When a surface Ir atom (bonded to 9 Ir, and to N and Ti of the adsorbate; 0.2 Å above the adsorbate-free surface's top heavy atom) beside the adsorbed product of the step Ti(NMe2)3* → Ti(NMe2)2* + NMe2* (earlier: Ti(NMe2)4 dissociates at its bond to NMe2) on bare Ir(111) (coverage 0.98 per nm²) is calculated with r²SCAN ΔSCF on r²SCAN+rVV10 geometries (remark: its lab check passed, but had no case like this; the product may have lower forms), the core-level Ir 4f7/2 binding energy (from the Fermi level, calibrated to one measured line) is 60.73 eV, the core-level Ir 4f7/2 binding-energy shift (relative to the substrate's own line) is -0.08 eV, the initial-state part of the Ir 4f7/2 shift (relative to the substrate's own line) is -0.19 eV and the final-state (screening) part of the Ir 4f7/2 shift (relative to the substrate's own line) is 0.11 eV.